First-principles data

According to PBEsol ΔSCF on r2SCAN+rVV10 geometries, a surface Hf atom (bonded to 6 O, and to Cl of the adsorbate; 1.1 Å below the adsorbate-free surface's top heavy atom; one of 2 alike) beside intact adsorbed Si2Cl6 on HfO₂(001) (monoclinic, clean surface) (surface coverage 0.95 nm⁻²) (remark: its lab check passed, but had no case like this; the surface is metastable, as it has a lower form; at best metastable, as a reacted form is lower; less sure for a transition metal in a compound) has a Hf 4f7/2 chemical shift referenced to the substrate's own Hf 4f7/2 line of 0.21 eV.